Calcium replacing tin in rutile SnO2 (charge +1, spin 3/2, about Cs symmetry, nucleus: Sn with 6 O at 1.99 to 2.15 Å, 2.15 Å from the atom with the most spin) was studied in HSE06 (remark: the ground state is unsure; the isotropic part lacks core polarization), where its smallest-magnitude principal value of the ¹¹⁹Sn hyperfine tensor equals 41.5 MHz, its ¹¹⁹Sn hyperfine A-tensor eigenvalue with the second-largest absolute value equals 43.0 MHz and its largest-magnitude ¹¹⁹Sn A-tensor principal component equals 46.9 MHz.